Compound & Case & Functional & Remark & Shortest N(adsorbate)-Ti(surface) bond length [angstrom] \\
\hline
atomic N adsorbed on TiN(111), with a full layer of F in the places of the next N & coverage 1.08 per nm² & vdW-DF2 & an idealized termination; a bond of the surface opens & 1.78 \\